First-principles data

With r²SCAN+D3(BJ)-ATM, we obtain for Fr2Ga2Sb2O (C2/m) a volume per atom of 31.4 Å^3/atom.